crystal & case & functional & remark & result \\
\hline
Si(100)(2×1) with two H atoms per dimer (one on each Si) & etch step (*Si)2(*SiH)Si• + CHF3(g) → (*Si)2(*SiH)SiF + CHF2(g) (the dangling bond taking F from CHF3), cell area 1.18 nm² & transition-state theory on RPBE//r²SCAN+rVV10 & r2SCAN+rVV10 missed its lab check on barriers; semilocal DFT tends to lower or remove radicals' barriers & log10 of the rate of crossing the barrier in s⁻¹ (from the gas at 1 Torr, per free site, 25 °C) -16.9; log10 of the rate of crossing the barrier in s⁻¹ (from the gas at 1 Torr, per free site, 250 °C) -8.3; log10 of the rate of crossing the barrier in s⁻¹ (from the gas at 1 Torr, per free site, 600 °C) -3.5 \\
hydroxylated α-cristobalite SiO₂(101) with 4.9 single silanols per nm² & reaction O-MoCl4* + H2O2 → O-MoCl3(OOH)* + HCl (co-reactant's ligand exchange; following O-H* + MoCl5 → O-MoCl4* + HCl; the grafted Mo is bonded to one O of the surface), 1.63 nm² supercell & transition-state theory on HSE06-D3(BJ)//r²SCAN+rVV10 & r2SCAN+rVV10 missed its lab check on barriers; a lower path may exist; the products lie above the transition state; the saddle may be that of another motion & log10 of the rate of crossing the barrier in s⁻¹ (from the gas at 1 Torr, per free site, 100 °C) 1.4; log10 of the rate of crossing the barrier in s⁻¹ (from the gas at 1 Torr, per free site, 200 °C) 1.4; log10 of the rate of crossing the barrier in s⁻¹ (from the gas at 1 Torr, per free site, 300 °C) 1.4; log10 of the rate of crossing the barrier in s⁻¹ (from the gas at 1 Torr, per free site, 400 °C) 1.5; log10 of the rate constant of crossing the barrier in s⁻¹ (from the adsorbed state, 100 °C) 2.1; log10 of the rate constant of crossing the barrier in s⁻¹ (from the adsorbed state, 200 °C) 4.6 \\